Q: What does PBEsol give for perovskite SrTiO3 with 4 Ca for Sr in 8 formula units (one quasi-random cell, (001) film clamped to the lattice of SrVO3, space group Pm, pseudocubic axes a ≤ b, single domain at 0 K and fixed strain) (remark: the same calculation in r2SCAN+rVV10 missed its lab check; the perovskite cell's tilts and polarity may come from its cation order; for one orientation of the dopants; the cell is polar, so this may be a frozen ferroelectric's response; r2SCAN+rVV10 missed a lab check of how strain shifts anatase's soft mode; omits the quantum motion that keeps real SrTiO3 non-polar)?
A: The polarization induced by 1 MV/cm (normal to the film, in the softer sense) is 5.24 μC/cm² and the energy density stored at 1 MV/cm (normal to the film, in the softer sense) is 2.79 J/cm³.

Q: What does ωB97M-V//ωB97X-D3(BJ) give for the dissociative attachment process e + CFBr2 → Br⁻ + CFBr in the gas phase (remark: not checked against measurements)?
A: The thermochemical threshold energy at 0 K is -1.43 eV.

Task: estimate the DD-PBE0 result for O_i in a-In-Ga-O (In:Ga = 1:1) (at a site where it rests at charge 0 as a peroxide ion, with O bonded to Ga at 1.92 Å, Ga at 2.08 Å, In at 2.56 Å, and O bonded to Ga at 2.07 Å, In at 2.12 Å, Fermi level at the conduction band minimum, against ½O2) (remark: a learned potential made the glass; not checked against measurements, and a related check on crystals missed; a single hole may be bound too weakly; one site in one model).
Answer: formation energy (charge -1) 0.24 eV

Q: What does HSE06 on r²SCAN+rVV10 geometries give for Pca2₁ ZrO2 with 3.12% Mg on cation sites, compensated by vacancies on 1.56% of O sites (ε = -1% (biaxial), (111) film, Zr31MgO63 SQS supercell, uniform P reversal, spacer and polar layers trading places) (remark: not checked against measurements)?
A: The switching barrier is 39.3 meV per formula unit.

Task: estimate the rev-vdW-DF2 result for a bilayer of α-In2Se3-type Ga2S3 (fourfold side up) on α-In2Se3-type Ga2S3 (fourfold side down) sliding from AbBcA BcAaB to AbBcA CaBbC stacking (sites lettered from the bottom, anions in capitals) (remark: not checked against measurements; sensitive to the choice of valence shells; a change to the β form may be easier than sliding).
Answer: sliding barrier (out of AbBcA BcAaB stacking) 20.77 meV per unit cell, sliding barrier per area (out of AbBcA BcAaB stacking) 1.834 meV/Å² and sliding barrier (out of AbBcA CaBbC stacking) 11.05 meV per unit cell

Q: What does detailed balance with unit sticking on r²SCAN+rVV10//rev-vdW-DF2 give for BH2OH_ads on molybdenum (321) (remark: the same calculation in rev-vdW-DF2 missed its lab check on binding energies)?
A: The log10 of the desorption rate constant in s⁻¹ (200 °C) is -7.6, the log10 of the desorption rate constant in s⁻¹ (300 °C) is -3.2 and the log10 of the desorption rate constant in s⁻¹ (400 °C) is -0.2.

Q: What does r²SCAN+rVV10 give for the reaction Si-F + HF → Si-F + HF of one molecule with one Si-F bond in amorphous silicon oxyfluoride (SiOF) whose F atomic fraction is 7% (represented by Si36F8O68) (one site selected for low final-state energy, d(Si–F) = 1.59 Å, attacked Si with 1 F and 3 O neighbors, leaving F with 1 Si) (remark: the glass is a bond-switching model; an exchange, so it measures only a rearrangement of the glass)?
A: The zero-point correction to the reaction energy (from the free gas and the empty glass, with the by-product removed to the gas) is 0.00 eV.

Q: What does rev-vdW-DF2 give for dissociation of adsorbed Ta(CH3) into Ta(CH2)* and H* on Si-terminated TaSi2(10-12) (remark: the barrier may be too low, as DFT didn't follow the whole path)?
A: The C-H distance in the transition state (breaking bond) is 1.70 Å, the magnitude of the transition state's imaginary frequency (rigid slab) is 826 cm-1, the net Bader charge on the adsorbate in the transition state is -0.08 e and the zero-point correction to the forward barrier is -0.08 eV.

Q: What does PBEsol ΔSCF on r²SCAN+rVV10 geometries give for an S atom (in SH; bonded to H, and to 2 Ta of the surface) of reacted H2S (split into SH (on Ta) and H (on Ta)) on TaN(100) (cubic, clean, distorted) (0.65 nm⁻² coverage) (remark: not checked against measurements; the thin slab distorts; the surface is metastable, as it has a lower form; the slab is probably too thin, so it may be 0.4 eV off; other products may be lower)?
A: The core-level S 2p3/2 binding-energy shift (relative to S bonded to 2 H in gaseous H2S, after adding the adsorbate-free surface's work function) is -4.10 eV.

Q: What does r²SCAN+rVV10 give for a ferroelectric Pca2_1 Hf0.5Zr0.5O2(001) film sandwiched between Mo(110) electrodes under short-circuit conditions (8 cation planes thick, ordered alloy, bcc Mo strained to fit the film, abrupt single-domain model, polarization counted from cubic fluorite, with Ta in place of all the outermost cations and 1/2 O added for each outermost cation at its top interface, polarized away from the top interface, planes counted from the interface that the polarization points away from) (remark: not checked against measurements)?
A: The out-of-plane polar cation-anion offset in cation plane 1 is -0.07 Å, the out-of-plane polar cation-anion offset in cation plane 2 is 0.24 Å, the out-of-plane polar cation-anion offset in cation plane 3 is 0.25 Å, the out-of-plane polar cation-anion offset in cation plane 4 is 0.26 Å, the out-of-plane polar cation-anion offset in cation plane 5 is 0.27 Å and the out-of-plane polar cation-anion offset in cation plane 6 is 0.27 Å.

Q: What does vdW-DF2 give for SiH3 on NH-terminated TiN(111), with 1 ML NH in the next-layer N sites (non-dissociative adsorption, θ = 1.08 nm⁻²) (remark: an idealized termination)?
A: The shortest bond from adsorbate Si to surface N is 1.76 Å.

Q: What does ωB97M-V//ωB97X-D3(BJ) give for the gas-phase dissociative electron attachment e⁻ + AlMe2I → AlMeI + CH3⁻ (remark: not checked against measurements)?
A: The thermochemical threshold energy at 0 K is 3.52 eV.

Q: What does r²SCAN give for a zirconium dopant on a hafnium site in monoclinic HfO2 (ground-state configuration in each charge state) (remark: the supercell may bias an open shell's anisotropy; not checked against measurements)?
A: The slope of the formation energy with tensile biaxial strain in the (001) plane (charge -1, Fermi level at the valence band top) is -68 meV/% and the slope of the formation energy with tensile strain under uniaxial stress along [100] (charge -1, Fermi level at the valence band top) is -64 meV/%.

Task: estimate the r²SCAN+rVV10 result for one Ne atom in organosilica glass (SiCOH) with Si:CH3 = 3:2 (model composition Si27C18O45H54) (site of lowest insertion energy in one supercell, nearest atom of the unperturbed glass 2.84 Å from its center, tightest contact Ne–H 2.85 Å, thermal motion neglected) (remark: the glass is a bond-switching model).
Answer: harmonic wavenumber of the guest with the glass held still (highest mode) 60 cm-1 and harmonic wavenumber of the guest with the glass held still (2nd highest mode) 40 cm-1

Q: What does harmonic transition-state theory on RPBE//rev-vdW-DF2 give for the surface dissociation step SiHF2* + * → SiHF* + F* on Ni/Si-terminated NiSi(111) (remark: the saddle has no imaginary mode on a rigid slab)?
A: The log10 of the forward rate constant in s⁻¹ (200 °C) is 4.3, the log10 of the forward rate constant in s⁻¹ (300 °C) is 5.7, the log10 of the forward rate constant in s⁻¹ (400 °C) is 6.7 and the log10 of the backward rate constant in s⁻¹ (300 °C, per site at unit coverages) is 3.1.

Q: What does DD-r²SCAN give for the oxygen vacancy paired with a sulfur dopant on an oxygen site in α-quartz SiO2 (spin state with total moment 1 μB for defect charge -1 and 0 μB for defect charge -2, metastable form of the defect at charge -1) (remark: the same atoms are lower as another defect; it has rearranged away from the named sites)?
A: The mass-weighted displacement ΔQ between the charge states (-1/-2) is 11.06 amu^½ Å and the largest displacement of an atom between the charge states (-1/-2) is 1.03 Å.

Q: What does rev-vdW-DF2 give for CH2CHCHCO_ads on iridium (211) (remark: this method missed its lab check on binding energies)?
A: The harmonic free energy of adsorption at 10 Pa (200 °C) is -2.12 eV, the harmonic free energy of adsorption at 10 Pa (300 °C) is -1.83 eV and the harmonic free energy of adsorption at 10 Pa (400 °C) is -1.54 eV.

Task: estimate the r²SCAN result for a freestanding (111) thin film (t = 0.46 nm) of Mo3Al intermetallic (No. 223) (7-layer slab, Al-terminated on both sides).
Answer: density of states at the Fermi level 0.831 states/(eV atom)

Q: What does r²SCAN give for a Zn atom (bonded to 5 O; 2.56 Å from the defect) at interstitial H (charge +1; as a hydroxyl; nearest metals Zn at 2.3 Å, Zn at 2.4 Å, Zn at 2.4 Å, Zn at 2.6 Å and Zn at 2.6 Å) in a-InZnO (In:Zn = 1:3) (remark: not checked against measurements; a learned potential made the glass; without the cell's charged background, about 0.2 eV higher per unit of positive charge; with the core hole its sign may differ)?
A: The initial-state Zn 1s binding-energy shift (relative to its element's mean in the defect-free film) is -0.05 eV and the initial-state Zn 1s binding-energy shift (relative to the same atom without the defect) is 0.09 eV.

Q: What does r²SCAN+rVV10 give for dichlorobis(cyclopentadienyl)hafnium adsorbed on a-TiO2 with a surface OH coverage of 4.1 per nm² (surface cell area 1.46 nm²) (remark: one patch of a glass that a learned potential made)?
A: The shortest distance from the molecule's Hf to the surface's O is 2.14 Å, the shortest distance from the molecule's Cl to the surface's Ti is 2.54 Å, the shortest distance from the molecule's Cl to the surface's H is 2.23 Å, the elongation of the molecule's most stretched Hf-Cl bond on adsorption is 13 % and the net Bader charge of the adsorbed molecule is 0.08 e.

Q: What does transition-state theory on CCSD(T)//PBE0-D3(BJ) give for the gas-phase reaction GeH3(NEt2) → GeH3(NHEt) + C2H4 (remark: not checked against measurements)?
A: The log10 of the high-pressure rate constant in s⁻¹ (200 °C) is -16.5, the log10 of the high-pressure rate constant in s⁻¹ (300 °C) is -11.3 and the log10 of the high-pressure rate constant in s⁻¹ (400 °C) is -7.6.

Q: What does HSE06 give for the gallium vacancy paired with a germanium dopant on a gallium site in β-Ga2O3 (charge 0, spin 1, on the Ga site with 4 O at a mean 1.84 Å and the Ga site with 4 O at a mean 1.84 Å, about C2h symmetry, nucleus: Ga with 6 O at 1.92 to 2.08 Å, 1.98 Å from the atom with the most spin, mean of 4 alike) (remark: the isotropic part lacks core polarization)?
A: The principal ⁶⁹Ga hyperfine value (smallest in size) is -42.4 MHz, the principal ⁶⁹Ga hyperfine value (middle in size) is -42.7 MHz and the principal ⁶⁹Ga hyperfine value (largest in size) is -43.3 MHz.

Q: What does RPBE//rev-vdW-DF2 give for the reaction EtCpH* → (EtCp)* + H* on Co/Si-terminated CoSi2(110) (EtCpH: 1-ethylcyclopentadiene) (remark: the reactant is unbound in this method, so this means little)?
A: The activation barrier from the adsorbed reactant is 0.83 eV.

Q: What does optB88-vdW//rev-vdW-DF2 give for dissociation of adsorbed BBB into B2* and B* on Si-terminated NiSi2(111) (remark: not checked against measurements; the surface itself rearranges)?
A: The reaction energy (each species adsorbed separately) is 0.89 eV.

Task: estimate the ωB97M-V//ωB97X-D3(BJ) result for the gas-phase dissociation tBuBr⁻ (in loosely held pieces) → tBu + Br⁻ (parent molecule: tert-butyl bromide) (remark: not checked against measurements).
Answer: dissociation energy at 0 K 0.28 eV

Task: estimate the harmonic transition-state theory on optB88-vdW//rev-vdW-DF2 result for the elementary step NHNH* → 2NH* on the Cu(111) surface (remark: the same calculation in rev-vdW-DF2 missed its lab check on barriers).
Answer: log10 of the forward rate constant in s⁻¹ (200 °C) 5.8, log10 of the forward rate constant in s⁻¹ (300 °C) 7.0, log10 of the forward rate constant in s⁻¹ (400 °C) 7.9, log10 of the backward rate constant in s⁻¹ (300 °C, per site at unit coverages) -1.0 and log10 of the reaction probability per collision from the gas (300 °C) -2.2

Q: What does r²SCAN give for polar orthorhombic (Pca21) ZrO2 with Ge on 6.25% of the cation sites ((111) thin film under 0% biaxial strain, one quasirandom Zr30Ge2O64 supercell) (remark: not checked against measurements)?
A: The lattice constant a is 5.328 Å, the lattice constant b is 5.044 Å and the lattice constant c is 5.075 Å.

Task: estimate the ωB97M-V/C-PCM//B3LYP-D4 result for Si–O bond cleavage by aqueous OH⁻ at Si(OH)2-O in the Si(OH)2O(SiH2O)2 ring (a cluster model of strained SiO2) (1 M etchant, 3 more waters treated explicitly, associative channel) (remark: this method missed its lab check; the change with temperature is unreliable).
Answer: log10 of the Eyring rate per bond in s⁻¹ (80 °C, 1 mol/L of etchant) 4.6

Q: What does DD-r²SCAN give for a platinum dopant on a hafnium site in hafnium zirconium oxide HfZrO4 (No. 7) (spin state with total moment 0 μB for defect charge -2 and 1 μB for defect charge -3, metastable form of the defect at charge -2) (remark: it has rearranged away from the named sites; one charge is never the lowest (negative U))?
A: The mass-weighted displacement ΔQ between the charge states (-2/-3) is 3.92 amu^½ Å and the largest displacement of an atom between the charge states (-2/-3) is 0.53 Å.

Task: estimate the PBEsol result for the band of the bend of CH bonded to C and Si (the higher in wavenumber of 2 such; one mode per cell) at the reacting site after the step C2H2(g) → C2H2* (at the two atoms of one dimer (bare Si and bare Si)) on otherwise H-covered 3C-SiC(001)-2×1 (1.5 nm² surface cell) (remark: the product may have lower forms).
Answer: harmonic wavenumber 1210 cm-1

Q: What does r²SCAN+rVV10 give for monoclinic HfO2, space group P21/c, doped with yttrium (12.5% of cation sites) and containing 3.12% compensating oxygen vacancies (in-plane cell vectors of the polar phase's (001) plane scaled by 0% biaxial strain, own orientation of lowest energy, one special quasi-random Hf28Y4O62 cell)?
A: The volume per cation site is 34.72 Å³ and the mean in-plane stress (positive if tensile) is -1.2 GPa.

Q: What does r²SCAN give for the N dopant at the O site of amorphous In-Zn-O with cation ratio In:Zn = 1:1 (fourfold oxygen site, bonds before substitution 1.97, 1.98 and 2.02 Å to Zn and 2.21 Å to In, ε_F at the CBM, ½N2 and ½O2 as references) (remark: a learned potential made the glass; not checked against measurements, and a related check on crystals missed; one site in one model)?
A: The formation energy (charge +1) is 5.17 eV and the formation energy (charge -1) is 4.30 eV.